Computed values

Calculations on monoclinic HfSnGeSiO8 (C2) with DFT-PBEsol yield a CBM effective mass of 0.35 m0. Calculations on triclinic Na3LiInVO6 (P1) with PBE+U (remark: doubtful) yield a CBM effective mass of 0.88 m0. With DFT-PBE, we obtain for orthorhombic Ba2SrHfTi2O9 (Cmmm) a CBM effective mass of 0.71 m0. Calculations on rhombohedral In4AlP5 (R3m) with DFT-r2SCAN yield a CBM effective mass of 0.10 m0. Calculations on rhombohedral Cd2MgZnSn4O12 (R3) with PBE+D3(BJ) yield a CBM effective mass of 0.18 m0. Calculations on LaNbN2Cl2 (R3m) with PBE+D3(BJ) yield a CBM effective mass of 1.55 m0. Calculations on trigonal Cs3SbAsI9 (P3m1) with LAK yield a CBM effective mass of 0.27 m0. Calculations on monoclinic H4SnN2F2 (C2/m) with DFT-r2SCAN yield a CBM effective mass of 0.41 m0. With LAK, we obtain for monoclinic SrCaPbSnO6 (Cm) a CBM effective mass of 0.41 m0. Calculations on an atomically thin sheet of rhombohedral Sb2Se2Te (R-3m) (2 monolayers) with PBE+D3(BJ) yield a CBM effective mass of 0.10 m0. With r2SCAN+rVV10, we obtain for monoclinic W4S3O5 (Cm) (remark: doubtful) a CBM effective mass of 0.55 m0. With PBE+D3(BJ), we obtain for an atomically thin sheet of monoclinic WMo2S6 (Cm) (1-layer slab) a CBM effective mass of 0.43 m0. With revPBE, we obtain for rhombohedral YGaO3 (R-3c) a CBM effective mass of 0.53 m0. Calculations on BiScSb2Se2Te4 (Pm) with WC yield a CBM effective mass of 0.40 m0. With PBE+D3(BJ), we obtain for Cd2HgZn5S8 (Pm) a CBM effective mass of 0.16 m0. Calculations on cubic Cs2PbSnCl6 (Fm-3m) with DFT-PBEsol yield a CBM effective mass of 0.20 m0. With TPSS, we obtain for In2GaAlO6 (R3) a CBM effective mass of 0.24 m0. Calculations on monoclinic Ta3NbN4O4 (Cm) with DFT-PBE (remark: doubtful) yield a CBM effective mass of 1.45 m0. With rVV10, we obtain for monoclinic Sn2PbGe5Te2Se6 (Cm) a CBM effective mass of 0.28 m0. Calculations on MgCd2C3N6 (C2/m) with DFT-PBEsol (remark: doubtful) yield a CBM effective mass of 0.70 m0. Calculations on orthorhombic Cs3HF2 (Immm) with PBEsol+D3(BJ) (remark: doubtful) yield a CBM effective mass of 0.70 m0. Calculations on orthorhombic Zn3CdSe2STe (Pmm2) with DFT-r2SCAN yield a CBM effective mass of 0.13 m0. Calculations on Zr2Br3Cl5 (P1) with PBE+D3(BJ) (remark: doubtful) yield a CBM effective mass of 3.14 m0. Calculations on triclinic Sc2AlIn3N6 (P1) with DFT-PBE yield a CBM effective mass of 0.30 m0.